CoTa2 (space group I4/mcm), Fe dopant on a Co site, doped with 12.5% iron and biaxially strained by -1% in the (001) plane
functional: GGA-PBE
lattice constant a: 6.065 Å
c-axis lattice parameter: 5.028 Å
mean dopant–neighbour distance over the 10 closest atoms: 2.580 Å
relative change in volume per atom: 0.256 %

Co2Cu (space group P2/m)
functional: GGA-PBE
lattice constant a: 4.403 Å
b: 2.492 Å
c-axis lattice parameter: 6.167 Å
density: 8.907 g/cc
mean nearest-neighbour (NN) spacing: 2.478 Å
angle β between the conventional lattice vectors a and c: 91.56 deg